First-principles data

Formula & Symmetry & System & Functional & Remark & Result \\
\hline
S5SnZn4 & R-3m, rhombohedral & - & GGA-PBEsol & - & V/N 17.2 Å³/atom \\
CoRuCu16 & C2/m & - & HSE06 hybrid DFT & - & theoretical band gap 0.00 eV \\
O8Sr3Ta2 & R-3m, rhombohedral & uniaxial strain ∥ [1-100]: -2% & GGA-PBEsol & - & V/N 15.4 Å³/atom \\
Co5CuPt & I4mm, tetragonal & +2.25% [110]/[001] shear strain & PBEsol+DMFT & - & theoretical band gap 0.00 eV \\
GaIn3PdSr & Cm, monoclinic & - & GGA-PBEsol & - & N(E) within ~0.4 eV of EF 0.379 states/eV per atom \\
AlGa2LuNi4 & R-3m, rhombohedral & biaxial ε∥ = -1%, (10-10) plane & WC & - & N(E) within ~0.2 eV of EF 0.486 states/eV per atom \\
AuBa5Zn4 & P4/mmm, tetragonal & uniaxial strain ∥ [100]: -1.5% & r2SCAN meta-GGA & - & V/N 33.2 Å³/atom \\
Cl5Sb & P63/mmc, hexagonal & - & r2SCAN+D3(BJ) & doubtful & hole effective mass (harmonic mean over directions) 3.829 m₀ \\
Pt4S7Se3Zr & P3m1, trigonal & biaxial ε∥ = -0.8%, (0001) plane & rev-vdW-DF2 & - & N(E) within ~0.4 eV of EF 0.140 states/eV per atom; E_strain 1.559 meV per atom; ⟨σ∥⟩ (tension positive) -1.567 GPa \\
Li2CoCrO4 & C2/m & +0.5% uniaxial strain along [001] & WC & - & net spin moment 0.00 Bohr magnetons per atom \\
CaGa4O7 & C2/c, monoclinic & uniaxial strain ∥ [100]: +0.8% & GGA-PBEsol & doubtful & hole effective mass (harmonic mean over directions) 1.672 m₀ \\
In3BN2Sb2 & Pm & - & r2SCAN+D3(BJ) & - & E_form -0.05 eV/atom \\